First-principles data

hydroxylated α-cristobalite SiO2(101) (single silanols, 4.9 OH/nm²), band of the antisymmetric Ru-C stretch of CH bonded to two C and Ru (one mode per cell) at the reacting site before the step O-Ru(EtCp)* + N2H4 → O-Ru(NHNH2)* + EtCpH (earlier: Ru(EtCp)(dmpd) binds at O-H and loses dmpd as Hdmpd; dmpd = 2,4-dimethylpentadienyl), 1.6 nm² surface cell; DFT-PBEsol (remark: another conformer than in r2SCAN+rVV10); mean length of the stretching bonds 2.081 Å